First-principles data

vdW-DF2 run on GaMe3 adsorbed on bare Ni(111), coverage 1.20 per nm², reacted: split into GaCH3 (on Ni) and 2 × CH3 (on Ni), 2 Ga-C bonds opened finished: length of the shortest adsorbate-to-surface Ga-Ni bond = 2.42 Å
rev-vdW-DF2 run on GaMe3 adsorbed on bare NiAl(110), coverage 1.08 per nm², reacted: split into GaC2H6 (on Ni) and CH3 (on Al and Ni), 1 Ga-C bond opened finished: length of the shortest adsorbate-to-surface Ga-Ni bond = 2.55 Å